First-principles data

* amorphous Ga-Zn oxide (Ga:Zn = 5:1), O atom (bonded to 3 Ga at 1.90 to 1.96 Å), defect-free, quenched sample 3: r²SCAN (remark: such values missed their lab check; a learned potential made the glass) ¹⁷O C_Q -4.73 MHz, EFG tensor asymmetry 0.80
* amorphous oxide with a metal composition of In:Ga:Zn = 1:4:1, O atom (bonded to 2 In and 2 Ga; 3.12 Å from the defect) at an O vacancy holding one H (charge -1; as H on metal; the missing O was bonded to 1 In, 1 Ga and 2 Zn; nearest metals Zn at 1.9 Å, Zn at 2.0 Å, Ga at 2.2 Å, In at 2.2 Å and Ga at 3.4 Å): LAK on r2SCAN geometries (remark: such values missed their lab check; a learned potential made the glass; metals trap two of the electrons, and in HSE06 such forms are almost never as stable as charge +1; includes a lasting rearrangement of the glass) ¹⁷O C_Q 2.50 MHz
* amorphous oxide with a metal composition of In:Ga:Zn = 2:1:2, O atom (bonded to 1 In, 1 Ga and 1 Zn; 3.00 Å from the defect) at an O vacancy holding two H (charge +2; as one H on metal and a hydroxyl; the missing O was bonded to 1 In, 1 Ga and 1 Zn; nearest metals Ga at 1.7 Å, In at 2.3 Å, Zn at 2.4 Å, In at 3.3 Å and Zn at 3.4 Å): LAK on r2SCAN geometries (remark: such values missed their lab check; a learned potential made the glass) ¹⁷O C_Q 3.63 MHz
* non-crystalline In-Zn oxide of metal composition In:Zn = 1:2, O atom (bonded to 3 In; 3.82 Å from the defect) at an O vacancy with one H 4.2 Å away (charge -1; as H on metal; the missing O was bonded to 2 In and 2 Zn; the metals nearest to the vacant site are In at 1.6 Å, Zn at 2.0 Å, Zn at 2.5 Å, In at 3.1 Å and Zn at 3.3 Å): r²SCAN (remark: such values missed their lab check; a learned potential made the glass; it may ionize in a larger cell; metals trap two of the electrons, and in HSE06 such forms are almost never as stable as charge +1; the sign means little, as η is near 1) ¹⁷O C_Q 3.42 MHz, EFG tensor asymmetry 0.95
* amorphous oxide with a metal composition of In:Ga:Zn = 5:1:3, O atom (bonded to 3 In and 1 Ga; 3.34 Å from the defect) at an O vacancy holding one H (charge -1; as H on metal; the missing O was bonded to 2 In and 2 Zn; nearest metals In at 1.7 Å, In at 2.0 Å, Zn at 2.3 Å, Zn at 2.9 Å and Ga at 3.6 Å): r²SCAN (remark: such values missed their lab check; a learned potential made the glass; it may ionize in a larger cell; metals trap two of the electrons, and in HSE06 such forms are almost never as stable as charge +1) ¹⁷O C_Q -2.68 MHz, EFG tensor asymmetry 0.10
* non-crystalline In-Ga oxide of metal composition In:Ga = 1:1, O atom (bonded to 3 In and 1 Ga; 3.25 Å from the defect) at an O vacancy (charge 0; the missing O was bonded to 2 In and 2 Ga; nearest metals Ga at 1.3 Å, In at 1.9 Å, In at 2.2 Å, Ga at 2.6 Å and Ga at 3.6 Å): r²SCAN (remark: such values missed their lab check; a learned potential made the glass; the sign means little, as η is near 1) ¹⁷O C_Q -2.44 MHz, EFG tensor asymmetry 0.98
* non-crystalline In-Ga oxide of metal composition In:Ga = 3:1, O atom (bonded to 3 In and 1 Ga; 2.71 Å from the defect) at an O vacancy holding two H (charge 0; as two H on metals; the missing O was bonded to 3 In and 1 Ga; nearest metals In at 2.1 Å, Ga at 2.2 Å, In at 2.3 Å, In at 2.4 Å and In at 3.3 Å): r²SCAN (remark: such values missed their lab check; a learned potential made the glass) ¹⁷O C_Q 1.82 MHz, EFG tensor asymmetry 0.06
* amorphous In-Ga oxide (In:Ga = 1:2), O atom (bonded to 1 In and 2 Ga at 1.83 to 2.11 Å), defect-free, quenched sample 8: HSE06 on r2SCAN geometries (remark: such values missed their lab check; a learned potential made the glass) ¹⁷O C_Q 5.24 MHz